Relaxed structures from a DFT study of interstitial B in YAl3N4 (Cm)

They can include metastable forms and reference structures, such as a clean host or a free molecule. Learned potentials proposed many of the starting structures, and made any amorphous part.

A periodic cell (Al27BN36Y9, charge +1), relaxed in r2SCAN with forces of up to 0.40 eV/Å left:
73
Lattice="0 -9.8123 0 9.1326 0 5.0285 -8.6343 -4.9061 5.0669" pbc="T T T"
Y 0.089 -9.694 0.094
Y 0.09 -3.396 0.091
N 0.124 -1.638 1.311
N 0.156 -7.866 1.477
N 0.153 -5.216 1.473
Al 1.828 -1.633 2.089
Al 1.947 -8.087 2.177
B 0.066 -6.542 2.215
Al 1.947 -4.994 2.174
Al -1.476 -8.265 2.408
Al -1.475 -4.816 2.409
Al -1.341 -1.635 2.439
N -1.078 -6.54 3.273
N -1.195 -9.801 3.416
N 4.72 -8.213 3.391
N 4.717 -4.872 3.391
N -1.196 -3.28 3.417
N 4.744 -1.636 3.433
N 1.262 -1.635 3.944
N -4.638 -9.81 3.975
N 1.384 -8.23 4.042
N -4.566 -6.541 4.019
N 1.383 -4.849 4.041
N -4.639 -3.273 3.974
Al 6.331 -8.222 4.395
Al 6.327 -4.862 4.395
Al -5.519 -11.449 4.517
Al 0.43 -9.811 4.489
Al -5.504 -8.171 4.497
Al 0.571 -6.541 4.492
Al -5.504 -4.913 4.497
Al 0.427 -3.272 4.491
Al 6.379 -1.636 4.461
Y -2.715 -9.793 5.042
Y -2.542 -6.545 5.02
Y -2.716 -3.296 5.044
Y 3.205 -1.636 5.009
Y 3.315 -8.185 5.09
Y 3.312 -4.902 5.088
N -2.559 -11.45 6.318
N 3.353 -9.844 6.393
N -2.551 -8.151 6.392
N 3.348 -6.543 6.444
N -2.549 -4.94 6.391
N 3.355 -3.243 6.39
N -5.699 -11.448 6.54
N 0.102 -9.819 6.516
N -5.866 -8.193 6.526
N 5.991 -8.19 6.485
N 0.113 -6.542 6.485
N -5.863 -4.888 6.525
N 5.992 -4.892 6.484
N 0.1 -3.265 6.516
N 6.033 -1.635 6.517
Al -0.881 -11.447 7.053
Al 5.033 -9.853 7.143
Al 5.034 -3.231 7.143
Al -0.837 -8.173 7.154
Al 5.04 -6.541 7.168
Al -0.836 -4.914 7.154
Al -3.962 -11.448 7.517
Al 1.882 -9.811 7.498
Al -4.054 -8.149 7.483
Al 1.85 -6.542 7.525
Al -4.052 -4.935 7.484
Al 1.885 -3.274 7.495
N 2.022 -11.45 8.483
N 1.991 -8.178 8.512
N 1.987 -4.907 8.512
N -1.576 -11.445 8.892
N -1.346 -8.167 9.032
N -1.341 -4.917 9.028
Y 0.336 -11.443 9.823

A periodic cell (Al27BN36Y9, charge +2, atomic moments summing to 0.6 μB), relaxed in r2SCAN with forces of up to 0.13 eV/Å left:
73
Lattice="0 -9.8123 0 9.1326 0 5.0285 -8.6343 -4.9061 5.0669" pbc="T T T"
Y -0.054 -3.117 0.072
Y -1.556 -9.76 0.982
N 0.174 -4.935 1.224
N 0.494 -1.284 1.197
N 0.514 -8.507 1.251
Al 1.869 -4.916 2.017
Al 2.293 -8.152 2.051
Al 2.285 -1.641 2.053
Al -1.24 -4.909 2.4
Al -0.222 -8.146 2.923
Al -0.279 -1.621 2.877
N 4.553 -8.119 3.221
N 4.485 -1.665 3.188
N -0.958 -6.53 3.42
N 4.741 -4.882 3.357
N -0.964 -3.266 3.39
N -0.898 -9.781 3.488
N 6.809 -0.036 3.779
N -4.7 -9.81 3.852
N -4.63 -6.558 3.918
N -4.628 -3.236 3.91
N 1.305 -1.662 3.932
N 1.339 -8.117 3.963
N 1.422 -4.893 3.962
Al 6.186 -8.031 4.334
Al 6.09 -1.763 4.29
Al -5.562 -8.187 4.443
Al -5.464 -4.896 4.398
Al 6.334 -4.879 4.396
Al -5.566 -11.428 4.457
Al 0.522 -3.382 4.623
Al 0.537 -6.399 4.653
Y -2.668 -9.787 4.825
Al 0.631 -9.799 4.769
Y -2.639 -6.549 4.9
Y -2.638 -3.238 4.885
Y 3.302 -8.092 5.105
Y 9.022 -6.745 5.072
Y 3.324 -4.9 5.057
Y 3.253 -1.72 5.094
B -7.493 -4.898 5.671
N -2.55 -11.399 6.225
N 5.565 -8.235 6.214
N -2.469 -4.89 6.204
N 5.564 -1.578 6.164
N 2.974 -9.816 6.287
N -2.556 -8.192 6.257
N -5.939 -4.898 6.261
N -5.783 -8.238 6.433
N -5.745 -11.38 6.453
N 3.187 -6.454 6.492
N 6.01 -4.904 6.489
N 3.191 -3.348 6.489
N 0.053 -9.793 6.587
N 0.107 -6.504 6.583
N 0.101 -3.281 6.573
Al 4.707 -9.816 7.012
Al -0.906 -11.421 7.1
Al -0.904 -8.162 7.123
Al 4.975 -6.561 7.085
Al -0.851 -4.898 7.138
Al 4.979 -3.243 7.075
Al -4.049 -8.25 7.347
Al -4.005 -11.356 7.367
Al 1.719 -9.812 7.613
Al 1.78 -13.116 7.679
Al 1.779 -6.49 7.685
Al -3.532 -4.889 7.663
N 1.902 -11.445 8.573
N 1.904 -8.173 8.566
N -1.49 -11.398 8.913
N -1.466 -8.142 8.967
N 1.803 -4.89 8.957

A periodic cell (Al54BN72Y18, charge +1), relaxed in r2SCAN with forces of up to 0.19 eV/Å left:
145
Lattice="-6.4205 -3.2708 -10.0826 -5.9223 -11.4476 0.0128 -11.8446 6.5415 0.0256" pbc="T T T"
Y -18.28 -9.817 -10.048
Y -18.209 -6.566 -10.037
N -18.134 -1.686 -8.807
N -18.112 1.684 -8.771
N -12.201 -13.048 -8.742
N -12.202 -9.82 -8.749
N -18.115 -8.197 -8.689
N -12.194 -6.57 -8.727
N -18.137 -4.88 -8.733
N -9.569 -4.889 -8.665
N -12.214 -3.277 -8.735
N -15.464 -0.004 -8.668
N -12.219 -0.01 -8.721
N -15.464 -9.817 -8.575
N -21.344 -8.151 -8.638
N -9.536 -8.192 -8.628
N -15.48 -6.525 -8.58
N -21.349 -4.924 -8.559
N -15.431 -3.297 -8.646
N -9.557 -1.65 -8.591
Al -16.391 -1.696 -8.099
Al -16.373 1.692 -8.082
Al -10.503 -9.828 -7.999
Al -16.416 -8.185 -7.952
Al -22.345 -6.543 -7.967
Al -10.488 -6.543 -7.986
Al -16.43 -4.892 -7.983
Al -10.52 -3.267 -7.99
Al -10.516 -0.005 -7.98
Al -7.81 -4.865 -7.75
Al -19.632 -1.673 -7.696
Al -13.679 -9.816 -7.62
Al -19.601 -8.169 -7.598
Al -13.685 -6.548 -7.623
Al -19.593 -4.906 -7.592
Al -13.683 -3.287 -7.623
Al -7.771 -1.625 -7.649
Al -13.698 -0.006 -7.616
N -7.687 -6.534 -6.866
N -7.659 -3.282 -6.681
N -13.563 -11.451 -6.636
N -13.542 -8.178 -6.641
N -19.476 -6.535 -6.611
N -13.543 -4.92 -6.635
N -19.502 -3.251 -6.628
N -13.589 -1.648 -6.625
N -13.589 1.636 -6.622
N -16.971 -1.673 -6.277
N -16.949 1.677 -6.26
N -11.064 -9.825 -6.14
N -16.982 -8.172 -6.093
N -11 -6.547 -6.106
N -16.993 -4.886 -6.111
N -11.068 -3.278 -6.125
N -5.14 -1.653 -6.139
Al -17.828 0.009 -6.106
N -11.084 -0.004 -6.12
Al -6.037 -3.287 -5.689
Al -11.954 -11.459 -5.612
Al -11.931 -8.177 -5.61
Al -17.865 -6.536 -5.584
Al -11.931 -4.922 -5.601
Al -17.883 -3.254 -5.646
Al -11.959 -1.646 -5.616
Al -11.954 1.641 -5.612
Y -9.028 -6.545 -5.074
Y -9.152 -9.807 -5.041
Y -15.039 -8.183 -5.028
Y -15.048 -4.892 -5.033
Y -9.14 -3.285 -5.049
Y -15.12 -1.624 -5.046
Y -3.211 -1.637 -5.04
Y -9.145 -0.02 -5.044
Y -15.108 1.628 -5.028
B -6.213 -6.547 -4.055
N -8.978 -11.434 -3.694
N -9.005 -8.167 -3.68
N -14.895 -6.533 -3.701
N -8.991 -4.925 -3.682
N -14.889 -3.244 -3.686
N -8.957 -1.66 -3.697
N -14.807 -0.007 -3.709
N -8.966 1.615 -3.711
N -14.887 3.256 -3.677
N -12.236 -8.182 -3.576
N -18.155 -6.531 -3.553
N -12.233 -4.907 -3.572
N -12.189 -1.648 -3.572
N -6.3 -0.014 -3.59
N -12.198 1.643 -3.567
N -6.311 -3.31 -3.541
N -18.161 -3.236 -3.504
Al -13.194 -6.543 -2.953
Al -13.09 -0.006 -3.026
Al -7.267 1.621 -2.969
Al -19.124 -4.911 -2.924
Al -13.178 -3.267 -2.943
Al -7.26 -1.632 -2.949
Al -13.178 3.272 -2.938
Al -7.428 -8.335 -2.773
N -6.423 -6.553 -2.782
Al -7.413 -4.754 -2.774
Al -10.496 -8.17 -2.57
Al -16.374 -6.536 -2.591
Al -10.485 -4.917 -2.575
Al -16.352 -3.264 -2.553
Al -4.517 -3.278 -2.579
Al -10.438 -1.654 -2.587
Al -4.545 0.001 -2.596
Al -10.437 1.635 -2.596
Al -15.694 -0.009 -2.137
N -10.376 -9.822 -1.588
N -10.358 -6.539 -1.572
N -16.234 -4.909 -1.603
N -10.333 -3.269 -1.595
N -4.411 -1.637 -1.624
N -10.357 -0.008 -1.608
N -10.325 3.274 -1.64
N -4.307 -4.85 -1.532
N -16.15 -1.703 -1.485
N -13.757 -6.555 -1.093
N -13.694 -3.309 -1.06
N -7.834 -1.637 -1.08
N -13.911 -0.007 -1.128
N -1.935 0.016 -1.095
N -7.86 1.621 -1.111
N -13.708 3.316 -1.055
N -7.943 -8.232 -0.968
N -7.914 -4.859 -0.963
Al -14.625 -4.921 -0.578
Al -2.804 -1.614 -0.593
Al -8.734 -0.014 -0.585
Al -8.72 3.265 -0.617
Al -8.793 -9.847 -0.497
Al -8.774 -6.54 -0.501
Al -2.763 -4.789 -0.479
Al -8.753 -3.234 -0.501
Al -14.607 -1.764 -0.429
Y -11.92 -0.034 -0.066
Y -5.937 -8.159 -0.04
Y -17.754 -4.858 -0.016
Y -5.906 -4.916 -0.023
Y -5.894 -1.653 0.008
Y -5.956 1.63 0.008
Y -11.774 3.288 -0.001

A periodic cell (Al54BN72Y18, charge -1), relaxed in r2SCAN with forces of up to 0.11 eV/Å left:
145
Lattice="-6.4205 -3.2708 -10.0826 -5.9223 -11.4476 0.0128 -11.8446 6.5415 0.0256" pbc="T T T"
Y -18.26 -9.834 -10.043
Y -6.547 -3.358 -10.016
Y -18.375 0.089 -9.994
B -9.129 -4.914 -9.015
N -12.15 -13.111 -8.753
N -12.18 -9.817 -8.75
N -18.042 -8.178 -8.737
N -12.227 -6.552 -8.708
N -18.082 -4.889 -8.739
N -12.21 -3.281 -8.698
N -18.066 -1.598 -8.734
N -12.115 -0.039 -8.729
N -17.807 1.635 -8.652
N -15.406 -9.831 -8.615
N -21.235 -8.145 -8.558
N -9.526 -8.132 -8.558
N -15.419 -6.54 -8.599
N -21.343 -4.891 -8.583
N -15.42 -3.273 -8.596
N -9.504 -1.701 -8.576
N -15.308 -0.036 -8.58
Al -10.483 -9.807 -7.999
Al -16.354 -8.185 -7.984
Al -22.289 -6.555 -7.978
Al -16.384 -4.901 -7.982
Al -16.357 -1.614 -7.981
Al -10.424 -0.03 -7.978
Al -16.182 1.633 -7.946
Al -10.637 -6.619 -7.798
Al -10.612 -3.214 -7.79
N -9.735 -4.927 -7.725
Al -13.659 -9.822 -7.625
Al -19.506 -8.157 -7.609
Al -13.691 -6.537 -7.595
Al -19.561 -4.893 -7.625
Al -7.475 -4.916 -7.566
Al -13.68 -3.281 -7.589
Al -7.705 -1.667 -7.633
Al -19.542 -1.613 -7.607
Al -13.59 -0.037 -7.611
N -13.535 -11.468 -6.663
N -19.418 -3.259 -6.652
N -13.471 1.63 -6.675
N -13.582 -8.203 -6.615
N -7.484 -6.568 -6.618
N -19.411 -6.524 -6.644
N -13.551 -4.908 -6.583
N -7.489 -3.261 -6.636
N -13.515 -1.631 -6.585
N -11.07 -9.81 -6.132
N -16.946 -8.175 -6.121
N -16.941 -4.901 -6.122
N -16.9 -1.651 -6.114
N -5.077 -1.618 -6.147
N -10.993 -0.011 -6.097
N -16.869 1.624 -6.063
N -11.156 -6.613 -5.971
N -11.107 -3.22 -5.953
Al -11.922 -11.454 -5.638
Al -17.824 -6.532 -5.611
Al -17.819 -3.26 -5.615
Al -5.923 -3.273 -5.61
Al -17.767 -0.018 -5.563
Al -11.876 1.623 -5.622
Al -11.993 -8.222 -5.529
Al -11.958 -4.907 -5.517
Al -11.932 -1.604 -5.504
Y -9.112 -9.744 -5.112
Y -9.107 -6.487 -5.131
Y -9.058 -3.291 -5.088
Y -15.058 -8.173 -4.986
Y -20.918 -6.532 -5.047
Y -15.053 -4.915 -4.979
Y -15.014 -1.669 -4.984
Y -9.055 -0.012 -5.002
Y -14.937 1.578 -5.04
N -8.967 -11.379 -3.8
N -14.875 3.242 -3.76
N -8.988 -8.118 -3.733
N -8.984 -4.914 -3.706
N -8.94 -1.677 -3.682
N -8.995 1.64 -3.661
N -6.285 -6.551 -3.57
N -18.143 -6.536 -3.595
N -14.924 -6.545 -3.619
N -14.904 -3.296 -3.621
N -6.318 -3.311 -3.627
N -18.124 -3.238 -3.596
N -14.887 -0.028 -3.642
N -6.355 0.027 -3.647
N -12.207 1.607 -3.594
N -12.27 -8.187 -3.524
N -12.249 -4.909 -3.496
N -12.234 -1.627 -3.498
Al -7.285 -8.16 -2.982
Al -7.274 -4.925 -2.968
Al -19.091 -4.849 -3.028
Al -13.157 3.233 -3.018
Al -13.218 -6.542 -2.886
Al -13.203 -3.278 -2.887
Al -7.219 -1.655 -2.94
Al -13.189 -0.008 -2.904
Al -7.291 1.642 -2.927
Al -4.562 -3.308 -2.722
Al -4.578 0.043 -2.744
Al -10.467 -8.154 -2.608
Al -10.447 -4.906 -2.571
Al -10.427 -1.654 -2.576
Al -16.384 -0.006 -2.562
Al -16.405 -6.541 -2.508
Al -16.393 -3.277 -2.52
Al -10.459 1.628 -2.541
N -4.489 -1.625 -1.91
N -10.367 -9.818 -1.655
N -10.348 -6.543 -1.582
N -4.429 -4.889 -1.639
N -10.288 -3.271 -1.579
N -16.257 -1.625 -1.556
N -10.287 -0.029 -1.585
N -16.322 -4.903 -1.502
N -10.394 3.256 -1.527
N -1.917 0.047 -1.281
N -13.76 3.231 -1.234
N -7.856 -8.192 -1.109
N -7.827 -4.923 -1.093
N -7.832 1.633 -1.062
N -13.787 -6.544 -1.028
N -13.766 -3.267 -1.031
N -7.71 -1.644 -1.045
Al -2.821 -1.628 -0.998
N -13.755 0.02 -1.038
Al -8.739 -9.845 -0.667
Al -8.726 -6.552 -0.573
Al -8.668 -3.259 -0.555
Al -14.653 1.671 -0.615
Al -14.673 -4.9 -0.5
Al -14.643 -1.623 -0.527
Al -8.668 -0.03 -0.548
Al -8.747 3.258 -0.522
Y -5.933 -8.204 -0.003
Y -5.905 -4.902 -0.003
Y -11.807 -3.267 0.012
Y -5.674 -1.643 0.003
Y -11.798 0.034 0.011
Y -5.89 1.611 0.003

A periodic cell (Al54BN72Y18, charge -3), relaxed in r2SCAN:
145
Lattice="-6.4205 -3.2708 -10.0826 -5.9223 -11.4476 0.0128 -11.8446 6.5415 0.0256" pbc="T T T"
Y -18.541 -6.606 -9.983
B -21.036 -7.856 -9.073
N -12.105 -6.575 -8.805
N -12.144 -3.27 -8.826
N -18.087 -1.605 -8.806
N -12.131 0.046 -8.822
N -12.238 -13.043 -8.651
N -12.097 -9.89 -8.728
N -17.864 -8.168 -8.687
N -18.121 -4.911 -8.724
N -9.483 -4.918 -8.667
N -18.121 1.689 -8.727
N -15.312 -9.842 -8.622
N -9.475 -8.238 -8.638
N -15.337 -6.516 -8.609
N -15.43 -3.261 -8.631
N -9.495 -1.639 -8.646
N -15.431 0.064 -8.601
Al -10.446 -3.274 -8.059
Al -10.429 0.023 -8.051
Al -16.226 -8.179 -7.985
Al -10.41 -6.578 -8.043
Al -16.402 -4.925 -8.024
Al -16.395 -1.607 -8.039
Al -10.485 -9.858 -7.806
Al -16.506 1.65 -7.847
Al -10.641 -12.973 -7.692
Al -13.593 -6.534 -7.695
Al -13.63 -3.263 -7.714
Al -13.609 0.038 -7.696
N -15.607 3.318 -7.68
Al -13.592 -9.849 -7.627
Al -19.425 -8.118 -7.594
Al -7.754 -4.882 -7.649
Al -19.545 -1.634 -7.644
Al -7.776 -1.628 -7.587
N -9.541 -11.441 -7.539
Al -19.522 -4.923 -7.454
N -13.454 -4.895 -6.754
N -13.482 -1.622 -6.766
N -13.482 -8.148 -6.713
N -7.644 -6.545 -6.69
N -13.407 1.62 -6.691
N -13.577 -11.413 -6.561
N -7.691 -3.287 -6.602
N -19.329 -3.191 -6.627
N -19.241 -6.567 -6.549
N -10.986 -6.546 -6.179
N -11.026 -3.269 -6.213
N -16.937 -1.591 -6.168
N -10.991 -0.011 -6.202
N -16.822 -8.214 -6.098
N -16.898 -4.897 -6.144
N -11.129 -9.751 -5.976
N -17.089 1.592 -6.005
N -5.348 -1.63 -5.882
Al -11.875 -4.92 -5.714
Al -11.894 -1.624 -5.728
Al -11.851 1.628 -5.658
Al -11.912 -8.137 -5.596
Al -17.722 -6.579 -5.562
Al -6.052 -6.567 -5.613
Al -17.777 -3.247 -5.632
Al -11.989 -11.408 -5.465
Al -6.097 -3.292 -5.514
Y -20.972 -6.528 -5.209
Y -14.956 -4.97 -5.163
Y -14.989 -1.549 -5.173
Y -15.031 1.737 -5.208
Y -9.065 -9.886 -5.126
Y -14.918 -8.288 -5.063
Y -9.087 -6.577 -5.028
Y -9.183 -3.311 -5.007
Y -9.157 -0.058 -4.996
N -14.866 -3.253 -3.955
N -14.861 -6.611 -3.805
N -14.886 0.103 -3.823
N -14.907 3.298 -3.767
N -8.928 -11.513 -3.738
N -8.96 -8.239 -3.717
N -12.176 -4.949 -3.727
N -8.996 -4.942 -3.661
N -18.171 -3.286 -3.678
N -12.184 -1.614 -3.727
N -8.963 1.571 -3.654
N -12.21 -8.203 -3.585
N -18.115 -6.606 -3.6
N -6.365 -6.55 -3.62
N -8.989 -1.693 -3.646
N -12.188 1.627 -3.62
N -6.343 -3.303 -3.494
N -6.32 -0.004 -3.468
Al -13.113 -3.281 -3.236
Al -13.152 -6.595 -3.054
Al -13.188 0.025 -3.064
Al -7.246 -8.214 -2.976
Al -19.049 -4.953 -2.961
Al -13.204 3.256 -3.017
Al -7.297 -4.925 -2.922
Al -16.4 -3.29 -2.856
Al -7.291 -1.664 -2.911
Al -7.27 1.613 -2.916
Al -16.373 -6.595 -2.714
Al -16.394 0.029 -2.729
Al -10.42 -8.218 -2.592
Al -10.472 -4.934 -2.551
Al -4.506 -3.278 -2.634
Al -4.473 -0.031 -2.622
Al -10.467 1.619 -2.585
Al -10.484 -1.678 -2.547
N -16.292 -4.908 -1.944
N -16.305 -1.66 -1.909
N -4.422 -4.938 -1.656
N -10.23 -9.855 -1.611
N -10.34 -6.593 -1.57
N -4.343 -1.651 -1.625
N -10.366 -0.019 -1.585
N -10.33 3.27 -1.64
N -13.677 -3.32 -1.523
N -10.433 -3.304 -1.53
N -13.732 -6.602 -1.277
N -13.78 -0.067 -1.213
N -7.725 -8.196 -1.084
N -7.849 -4.923 -1.06
N -7.867 -1.651 -1.057
N -1.735 -0.031 -1.092
N -7.834 1.637 -1.056
N -13.747 3.216 -1.128
Al -14.631 -4.896 -1.005
Al -14.654 -1.82 -1.004
Al -8.599 -9.851 -0.576
Al -8.696 -6.588 -0.555
Al -2.721 -1.632 -0.61
Al -8.738 -0.001 -0.557
Al -14.645 1.572 -0.621
Al -8.716 3.309 -0.629
Al -8.781 -3.29 -0.536
Y -5.882 -1.66 -0.057
Y -5.847 1.663 -0.061
Y -5.704 -8.233 -0.043
Y -11.917 -6.438 0.015
Y -5.888 -4.978 -0.004
Y -17.401 -4.827 0.029
Y -11.91 -0.032 -0.005
Y -11.824 3.332 -0.028

A periodic cell (Al54BN72Y18, charge -2, atomic moments summing to 0.4 μB), relaxed in r2SCAN with forces of up to 0.17 eV/Å left:
145
Lattice="-6.4205 -3.2708 -10.0826 -5.9223 -11.4476 0.0128 -11.8446 6.5415 0.0256" pbc="T T T"
Y -18.397 -9.714 -10.028
Y -18.416 -6.634 -10.028
B -21.024 -8.218 -9.043
N -12.095 -9.856 -8.784
N -12.097 -6.548 -8.808
N -18.055 -4.926 -8.796
N -12.13 -3.257 -8.81
N -18.085 -1.637 -8.792
N -12.119 0.033 -8.801
N -12.169 -13.11 -8.726
N -17.836 -8.173 -8.676
N -9.462 -8.19 -8.682
N -9.47 -4.902 -8.664
N -9.468 -1.635 -8.659
N -18.118 1.635 -8.723
N -15.299 -9.838 -8.628
N -15.304 -6.518 -8.62
N -21.317 -4.937 -8.598
N -15.401 -3.266 -8.647
N -15.417 0.005 -8.599
Al -10.406 -6.548 -8.053
Al -10.399 -9.837 -8.03
Al -16.201 -8.18 -7.992
Al -16.353 -4.924 -8.045
Al -10.431 -3.263 -8.048
Al -16.386 -1.634 -8.038
Al -10.414 0.024 -8.046
Al -10.53 -13.065 -7.869
Al -16.476 1.594 -7.875
Al -13.574 -9.844 -7.67
Al -13.566 -6.527 -7.683
Al -19.526 -4.926 -7.654
Al -13.612 -3.262 -7.697
Al -19.56 -1.643 -7.664
Al -13.6 0.015 -7.676
Al -19.41 -8.19 -7.604
Al -7.736 -4.898 -7.648
Al -7.721 -1.645 -7.645
N -15.563 3.253 -7.611
N -13.438 -8.181 -6.734
N -7.648 -6.571 -6.675
N -19.31 -6.516 -6.658
N -13.463 -4.893 -6.72
N -19.431 -3.282 -6.693
N -13.464 -1.635 -6.723
N -13.5 -11.432 -6.637
N -7.617 -3.269 -6.636
N -13.381 1.587 -6.649
N -10.995 -6.539 -6.191
N -16.897 -4.888 -6.174
N -10.993 -3.266 -6.191
N -16.975 -1.636 -6.17
N -10.949 -0.016 -6.178
N -10.962 -9.818 -6.148
N -16.841 -8.19 -6.104
N -5.177 -1.571 -6.019
N -17.074 1.557 -6.019
Al -11.85 -8.189 -5.677
Al -11.876 -4.898 -5.684
Al -17.818 -3.277 -5.67
Al -11.872 -1.623 -5.685
Al -11.91 -11.41 -5.564
Al -6.051 -6.585 -5.602
Al -17.748 -6.546 -5.639
Al -6.008 -3.268 -5.595
Al -11.826 1.62 -5.629
Y -15.012 -1.543 -5.168
Y -15.023 1.707 -5.194
Y -14.909 -8.24 -5.101
Y -20.892 -6.557 -5.134
Y -14.969 -4.889 -5.122
Y -9.028 -9.825 -5.05
Y -9.113 -6.536 -5.041
Y -9.114 -3.281 -5.035
Y -9.07 -0.032 -5.043
N -14.865 -3.181 -3.867
N -14.847 -6.572 -3.838
N -14.888 0.077 -3.781
N -14.875 3.269 -3.751
N -8.912 -11.49 -3.734
N -12.175 -8.205 -3.658
N -8.966 -8.171 -3.703
N -12.191 -4.897 -3.681
N -8.982 -4.908 -3.675
N -18.17 -3.244 -3.669
N -8.96 -1.66 -3.678
N -12.173 -1.594 -3.671
N -8.938 1.61 -3.703
N -18.125 -6.578 -3.649
N -6.325 -6.55 -3.585
N -6.302 -3.27 -3.556
N -6.288 0.012 -3.556
N -12.174 1.63 -3.602
Al -13.129 -6.575 -3.089
Al -13.146 -3.205 -3.11
Al -7.259 -8.17 -2.97
Al -19.033 -4.927 -2.963
Al -13.188 0.026 -3.027
Al -7.242 1.633 -2.963
Al -13.164 3.26 -3.01
Al -7.272 -4.906 -2.95
Al -7.256 -1.642 -2.949
Al -16.376 -3.223 -2.767
Al -16.36 -6.571 -2.747
Al -10.435 -8.175 -2.585
Al -10.467 -4.904 -2.563
Al -4.493 -3.266 -2.64
Al -10.453 -1.643 -2.579
Al -16.358 0.028 -2.649
Al -4.475 -0.016 -2.639
Al -10.435 1.637 -2.621
N -16.278 -4.889 -1.943
N -16.265 -1.631 -1.694
N -10.323 3.293 -1.673
N -10.254 -9.837 -1.636
N -10.381 -6.55 -1.564
N -4.395 -4.899 -1.648
N -10.39 -3.267 -1.554
N -4.334 -1.633 -1.641
N -10.305 0.011 -1.62
N -13.725 -6.592 -1.328
N -13.734 -3.209 -1.345
N -13.761 -0.011 -1.154
N -7.8 -8.173 -1.104
N -7.843 -4.907 -1.09
N -7.821 -1.635 -1.09
N -1.75 -0.005 -1.109
N -7.808 1.657 -1.099
N -13.714 3.259 -1.129
Al -14.623 -4.899 -0.972
Al -14.638 -1.676 -0.695
Al -8.705 3.326 -0.662
Al -8.632 -9.843 -0.595
Al -8.731 -6.552 -0.569
Al -8.739 -3.269 -0.56
Al -2.708 -1.616 -0.619
Al -8.694 0.014 -0.587
Al -14.618 1.631 -0.611
Y -5.856 -1.636 -0.058
Y -5.849 1.671 -0.056
Y -5.852 -8.225 -0.036
Y -17.438 -4.918 -0.015
Y -5.89 -4.934 -0.033
Y -11.844 -0.021 -0.046
Y -11.79 3.295 -0.03
